Computed values

The reaction 1/2 H2(g) → H(surface) on Al(100) slab, initially bare, with H surface coverage of 9.4 atoms per square nanometre (1.27 nm² surface cell) was studied in RPBE//r²SCAN+rVV10 (remark: r2SCAN+rVV10 missed its lab check), where its mean reaction energy (from zero up to this coverage) equals 0.14 eV and its mean reaction energy (from 6.3 per nm² up to this coverage) equals 0.12 eV. Within r²SCAN+rVV10, the reaction O(surface) + Br2(g) → 2 Br(surface) + 1/2 O2(g) on initially bare ZrO2(-111) (monoclinic phase), 6.8 O/nm² exchanged, 2 Br in for every O out (1.33 nm² surface cell) (remark: not checked against measurements; a rebuilt layer, which a real surface needn't reach) is found to have a mean reaction energy (from zero up to this coverage) of 0.70 eV. The reaction OH(surface) + 1/2 Cl2(g) → Cl(surface) + 1/2 O2(g) + 1/2 H2(g) on β-Si3N4(0001) with 6.0 OH and 6.0 NH per nm², after replacing 2.0 OH per nm² by Cl (1.50 nm² cell) was studied in HSE06//r²SCAN+rVV10 (remark: not checked against measurements; the starting surface has a lower form), where its mean reaction energy (from zero up to this coverage) equals 1.90 eV. The reaction HCl(g) → Cl(surface) + 1/2 H2(g) on initially bare Ag(111), after adsorbing 10.4 Cl per nm² (0.86 nm² cell) was studied in r²SCAN+rVV10 (remark: this method missed its lab check; a rebuilt layer, which a real surface needn't reach), where its mean reaction energy (from zero up to this coverage) equals -0.64 eV. Within RPBE//r²SCAN+rVV10, the reaction HCl(g) → HCl(surface, split or whole) on reconstructed, initially bare β-Ga2O3(010) surface with 0.7 HCl/nm² adsorbed (1.37 nm² surface cell) (remark: not checked against measurements; a rebuilt layer, which a real surface needn't reach) is found to have a mean reaction energy (from zero up to this coverage) of -1.32 eV. Within RPBE//r²SCAN+rVV10, the reaction 1/2 N2(g) → N(surface) on initially bare Cu(100), after adsorbing 1.0 N per nm² (1.01 nm² cell) (remark: r2SCAN+rVV10 missed its lab check) is found to have a mean reaction energy (from zero up to this coverage) of 0.99 eV. Within RPBE//r²SCAN+rVV10, the reaction HI(g) → I(surface) + 1/2 H2(g) on I-covered RuAl(110) at a coverage of 1.0 I atoms/nm², starting from the clean surface (1.00 nm² surface cell) (remark: r2SCAN+rVV10 missed its lab check; its electronic state is in doubt; r2SCAN+rVV10's magnetism here may be an artefact) is found to have a mean reaction energy (from zero up to this coverage) of -1.61 eV. The reaction O(surface) + 2 HF(g) → 2 F(surface) + H2O(g) on (010)-oriented α-phase MoO3 (initially adsorbate-free) with 2 F substituted per O removed, at 1.5 O removed per nm² (1.29 nm² surface cell) was studied in RPA@PBEsol//r²SCAN+rVV10 (remark: not checked against measurements; the slab may be too thin), where its mean reaction energy (from zero up to this coverage) equals 0.17 eV. Within r²SCAN+rVV10, the reaction Br(g) → Br(surface) on Br-covered Si(100) at 3.4 Br atoms/nm², starting from the clean p(2×2) buckled-dimer surface (1.18 nm² surface cell) (remark: this method missed its lab check on metals) is found to have a mean reaction energy (from zero up to this coverage) of -3.64 eV. Within RPBE//r²SCAN+rVV10, the reaction F(g) → F(surface) on Ru(0001) precovered with 1/4 ML O in hcp hollow sites (2×2) after adsorption of 7.9 F atoms per nm² (1.01 nm² surface cell) (remark: r2SCAN+rVV10 missed its lab check) is found to have a mean reaction energy (from zero up to this coverage) of -3.49 eV. Within r²SCAN+rVV10, the reaction O(surface) + H2S(g) → S(surface) + H2O(g) on initially bare wurtzite ZnO(10-10), after replacing 0.7 O per nm² by S (1.34 nm² cell) (remark: not checked against measurements) is found to have a mean reaction energy (from zero up to this coverage) of -1.22 eV. Within rev-vdW-DF2//r²SCAN+rVV10, the reaction 1/2 F2(g) → F(surface) on initially bare Si0.5Ge0.5(100), with buckled dimers (p(2×2)), after adsorbing 6.5 F per nm² (1.23 nm² surface cell) (remark: r2SCAN+rVV10 missed its lab check on metals; a rebuilt layer, which a real surface needn't reach; one random arrangement of the alloy) is found to have a mean reaction energy (from zero up to this coverage) of -4.24 eV and a mean reaction energy (from 4.9 per nm² up to this coverage) of -4.17 eV. The reaction H2S(g) → S(surface) + H2(g) on Mo(110) slab, initially bare, with S surface coverage of 10.7 atoms per square nanometre (0.84 nm² surface cell) was studied in RPBE//r²SCAN+rVV10 (remark: r2SCAN+rVV10 missed its lab check), where its mean reaction energy (from zero up to this coverage) equals -1.75 eV. Within r²SCAN+rVV10, the reaction O(surface) + 2 HBr(g) → 2 Br(surface) + H2O(g) on rearranged form of bare monoclinic HfO2(001), after replacing 5.7 O per nm² by 2 Br each (1.05 nm² cell) (remark: not checked against measurements; a rebuilt layer, which a real surface needn't reach) is found to have a mean reaction energy (from zero up to this coverage) of -1.26 eV and a mean reaction energy (from 2.8 per nm² up to this coverage) of -0.55 eV. The reaction OH(surface) + 1/2 Cl2(g) → Cl(surface) + 1/2 O2(g) + 1/2 H2(g) on GaN(0001) with a mixed termination of 75% Ga–OH and 25% Ga–H2O, after Cl replaces 2.9 × 10¹⁴ OH per cm² (1.05 nm² surface cell) was studied in rev-vdW-DF2//r²SCAN+rVV10 (remark: not checked against measurements; the polar slab has an unscreened field; the starting surface has a lower form), where its mean reaction energy (from zero up to this coverage) equals 1.03 eV. The reaction OH(surface) + HBr(g) → Br(surface) + H2O(g) on restructured amorphous InGaZnO4 bearing OH groups, of which 0.9 per nm² have been replaced with bromine (1.16 nm² surface cell) was studied in RPA@PBEsol//r²SCAN+rVV10 (remark: not checked against measurements; one patch of a glass that a learned potential made), where its mean reaction energy (from zero up to this coverage) equals -1.04 eV. The reaction O(surface) + Cl2(g) → 2 Cl(surface) + 1/2 O2(g) on initially clean rutile SnO2(110) with 1.6 O atoms per nm² each replaced by 2 Cl atoms (1.29 nm² surface cell) was studied in RPBE//r²SCAN+rVV10 (remark: not checked against measurements; sensitive to the slab's thickness), where its mean reaction energy (from zero up to this coverage) equals -0.78 eV. The reaction O(surface) + 2 HF(g) → 2 F(surface) + H2O(g) on rearranged form of amorphous Al2O3 with F, after replacing 5.4 O per nm² by 2 F each (1.11 nm² cell) was studied in rev-vdW-DF2//r²SCAN+rVV10 (remark: not checked against measurements; a rebuilt layer, which a real surface needn't reach; one patch of a glass that a learned potential made), where its mean reaction energy (from zero up to this coverage) equals -1.30 eV and its mean reaction energy (from 3.6 per nm² up to this coverage) equals -1.10 eV. Within rev-vdW-DF2//r²SCAN+rVV10, the reaction O(surface) + Cl2(g) → 2 Cl(surface) + 1/2 O2(g) on clean (101) surface of anatase TiO2 with 7.8 O nm⁻² exchanged for Cl at a ratio of 2 Cl per O (1.16 nm² surface cell) (remark: not checked against measurements; a rebuilt layer, which a real surface needn't reach) is found to have a mean reaction energy (from zero up to this coverage) of 0.23 eV. The reaction Cl(g) → Cl(surface) on Cl-covered NiAl(110) at a coverage of 8.7 Cl atoms/nm², starting from the clean surface (0.92 nm² surface cell) was studied in rev-vdW-DF2//r²SCAN+rVV10 (remark: r2SCAN+rVV10 missed its lab check), where its mean reaction energy (from zero up to this coverage) equals -3.41 eV. The reaction HF(g) → F(surface) + 1/2 H2(g) on initially bare InP(110), after adsorbing 10.9 F per nm² (1.47 nm² cell) was studied in RPBE//r²SCAN+rVV10 (remark: r2SCAN+rVV10 missed its lab check on metals; a rebuilt layer, which a real surface needn't reach), where its mean reaction energy (from zero up to this coverage) equals -0.30 eV. Within rev-vdW-DF2//r²SCAN+rVV10, the reaction OH(surface) + HCl(g) → Cl(surface) + H2O(g) on MgO(111) (hydroxylated, initial bridging OH: 13.1 nm⁻², OH replaced by Cl: 6.6 nm⁻²) (0.92 nm² surface cell) (remark: not checked against measurements) is found to have a mean reaction energy (from zero up to this coverage) of 0.19 eV and a mean reaction energy (from 3.3 per nm² up to this coverage) of 0.56 eV. Within rev-vdW-DF2//r²SCAN+rVV10, the reaction O(surface) + H2S(g) → S(surface) + H2O(g) on initially bare bixbyite In2O3(111), after replacing 3.4 O per nm² by S (1.78 nm² surface cell) (remark: not checked against measurements) is found to have a mean reaction energy (from zero up to this coverage) of -1.13 eV and a mean reaction energy (from 1.7 per nm² up to this coverage) of -1.03 eV. Within rev-vdW-DF2//r²SCAN+rVV10, the reaction H2O(g) → O(surface) + H2(g) on initially bare W(110), after adsorbing 10.6 O per nm² (0.85 nm² cell) (remark: r2SCAN+rVV10 missed its lab check) is found to have a mean reaction energy (from zero up to this coverage) of -1.79 eV.